DFT results

tetragonal AlZnFeCr (space group P4mm, tetragonal) by SevenNet-0 (machine-learned potential) → Voigt–Reuss–Hill shear modulus 36.81 GPa, E_Hill 99.71 GPa, c11 127.6 GPa, c12 98.13 GPa, c13 109.7 GPa, c33 149.6 GPa